Computed values

formula  space group  theory  result
CoFeGaSi  F-43m  r2SCAN  gallium 4p occupation number per atom 2.4; occupied Ga 4p band centre relative to E<sub>F</sub> -5.35 eV; silicon 3p occupation number per atom 2.8; occupied Si 3p band centre relative to E<sub>F</sub> -5.30 eV
Ga<sub>3</sub>Ir<sub>2</sub>Y<sub>2</sub>  C2/m  r2SCAN  yttrium 4d occupation number per atom 2.0; occupied Y 4d band centre relative to E<sub>F</sub> -2.77 eV; iridium 5d occupation number per atom 8.1; occupied Ir 5d band centre relative to E<sub>F</sub> -2.88 eV; gallium 4s occupation number per atom 1.1; occupied Ga 4s band centre relative to E<sub>F</sub> -7.02 eV
P<sub>4</sub>S<sub>3</sub>Y<sub>8</sub>  C2/m  r2SCAN  yttrium 4d occupation number per atom 2.1; phosphorus 3p occupation number per atom 4.0; occupied P 3p band centre relative to E<sub>F</sub> -3.23 eV; sulfur 3p occupation number per atom 4.7; occupied S 3p band centre relative to E<sub>F</sub> -5.12 eV
MoPd<sub>4</sub>Pt<sub>5</sub>  P4/mmm  r2SCAN  molybdenum 4d occupation number per atom 5.1; occupied Mo 4d band centre relative to E<sub>F</sub> -3.24 eV; palladium 4d occupation number per atom 9.2; occupied Pd 4d band centre relative to E<sub>F</sub> -2.73 eV; platinum 5d occupation number per atom 8.9; occupied Pt 5d band centre relative to E<sub>F</sub> -3.45 eV
Fe<sub>4</sub>TiY  F-43m  r2SCAN  yttrium 4d occupation number per atom 2.5; occupied Y 4d band centre relative to E<sub>F</sub> -2.29 eV; titanium 3d occupation number per atom 2.8; occupied Ti 3d band centre relative to E<sub>F</sub> -1.65 eV; iron 3d occupation number per atom 6.7; occupied Fe 3d band centre relative to E<sub>F</sub> -2.47 eV
As<sub>2</sub>CaCd<sub>2</sub>  P-3m1  r2SCAN  cadmium 4d occupation number per atom 10; occupied Cd 4d band centre relative to the VBM -8.99 eV; arsenic 4s occupation number per atom 1.8; occupied As 4s band centre relative to the VBM -10.76 eV; arsenic 4p occupation number per atom 4.8; occupied As 4p band centre relative to the VBM -2.43 eV
AlGa<sub>3</sub>Sc<sub>3</sub>  C2/m  r2SCAN  scandium 3d occupation number per atom 1.8; occupied Sc 3d band centre relative to E<sub>F</sub> -1.45 eV; gallium 4s occupation number per atom 1.1; occupied Ga 4s band centre relative to E<sub>F</sub> -6.62 eV; gallium 4p occupation number per atom 2.6; occupied Ga 4p band centre relative to E<sub>F</sub> -2.55 eV
Ba<sub>3</sub>Ca<sub>2</sub>  R3c  r2SCAN  barium 5p occupation number per atom 6.0; occupied Ba 5p band centre relative to E<sub>F</sub> -14.64 eV
AsFeTi  P4/nmm  r2SCAN  titanium 3d occupation number per atom 3.1; occupied Ti 3d band centre relative to E<sub>F</sub> -2.18 eV; iron 3d occupation number per atom 6.8; occupied Fe 3d band centre relative to E<sub>F</sub> -2.90 eV; arsenic 4s occupation number per atom 1.5; occupied As 4s band centre relative to E<sub>F</sub> -12.64 eV
Ba5Au2O2  C2/m  r²SCAN+rVV10  barium 5p occupation number per atom 5.9; occupied Ba 5p band centre relative to E<sub>F</sub> -13.96 eV; gold 5d occupation number per atom 9.8; occupied Au 5d band centre relative to E<sub>F</sub> -4.56 eV; oxygen 2p occupation number per atom 5.3; occupied O 2p band centre relative to E<sub>F</sub> -3.53 eV
CuNb<sub>2</sub>O<sub>6</sub>  C2/m  r²SCAN+U  copper 3d occupation number per atom 9.1; occupied Cu 3d band centre relative to the VBM -3.00 eV; niobium 4d occupation number per atom 2.5; occupied Nb 4d band centre relative to the VBM -3.42 eV; oxygen 2p occupation number per atom 4.9; occupied O 2p band centre relative to the VBM -2.23 eV
CeGa<sub>6</sub>Ni  P4/mmm  r2SCAN  cerium 5d occupation number per atom 2.1; occupied Ce 5d band centre relative to E<sub>F</sub> -2.88 eV; cerium 4f occupation number per atom 1.2; occupied Ce 4f band centre relative to E<sub>F</sub> -0.48 eV; nickel 3d occupation number per atom 8.9; occupied Ni 3d band centre relative to E<sub>F</sub> -2.24 eV